PBEsol predicts that a substitutional Zn impurity at the Pb site (ZnPb) in Sc2Pd2Pb (space group P4/mbm) (substitution level 1/6) has a density of states within about 0.4 eV of the Fermi level of 0.567 states/eV per atom.
PBEsol predicts that GeSi4C4Sn (space group Cm) has a density of states within about 0.4 eV of the Fermi level of 0.106 states/eV per atom.
PBEsol predicts that a substitutional Pt impurity at the Ir site (PtIr) in Fe3Ir (space group P4/mmm) (substitution level 1/8) has a density of states within about 0.4 eV of the Fermi level of 0.843 states/eV per atom, a spin polarisation near the Fermi level of -10.13 %, a net spin moment of the cell of 70.02 μB and a largest spin moment on one atom of 2.748 μB.
HISS gives Ti2WPd3Ge3 (space group Amm2) a density of states within about 0.4 eV of the Fermi level of 0.485 states/eV per atom.
MS-PBEl gives a substitutional Ni impurity at the Pd site (NiPd) in Pd2AgSn (space group Fm-3m) (25% Ni-doped) a density of states within about 0.4 eV of the Fermi level of 0.457 states/eV per atom.
rVV10 gives a neutral Se vacancy (VSe) (site 1 of 4) in Hf3TaS4Se4 (space group Cm) (cell size N_atoms = 24) a density of states within about 0.4 eV of the Fermi level of 0.399 states/eV per atom.
r2SCAN+rVV10 predicts that W2Te5Se (space group P1) has a density of states within about 0.4 eV of the Fermi level of 0.381 states/eV per atom and an energy of mixing from WTe3 and WSe3 in the Cmcm structure of 17.52 meV/atom.
r2SCAN predicts that a substitutional N impurity at the C site (NC) in Zr6InC (space group R-3) (substitution level 1/4) has a density of states within about 0.4 eV of the Fermi level of 0.883 states/eV per atom.
PBEsol gives Ca6Pd5 (space group C2/m) a density of states within about 0.4 eV of the Fermi level of 0.386 states/eV per atom.
r2SCAN+SOC predicts that a substitutional Zr impurity at the Ta site (ZrTa) in TiSi3TaC5 (space group P3m1) (substitution level 1/4) has a density of states within about 0.4 eV of the Fermi level of 0.192 states/eV per atom.
r2SCAN predicts that a substitutional Ti impurity at the Y site (TiY) (16-fold site) in Y3Zn2Al7 (space group C2/m) (substitution level 1/9) has a density of states within about 0.4 eV of the Fermi level of 0.379 states/eV per atom.
r2SCAN gives BaCaZn (space group P4/nmm) a density of states within about 0.4 eV of the Fermi level of 0.894 states/eV per atom.